DFT results

When the (001) surface of Ce3Ta2N6 [I4/mmm] is calculated with r²SCAN, the work function is 2.5 eV.